Simulation summary

Within r²SCAN, W in Pm-3n, no. 223 (A15 structure, in shear on (001) along [110], other stresses relaxed) is found to have a Cauchy shear stress at 1.4% shear strain of 1.51 GPa, a Cauchy shear stress at 3.5% shear strain of 3.76 GPa, a Cauchy shear stress at 7% shear strain of 7.41 GPa, a Cauchy shear stress at 10.5% shear strain of 11.0 GPa, a Cauchy shear stress at 14% shear strain of 14.3 GPa and a Cauchy shear stress at 17.5% shear strain of 17.3 GPa.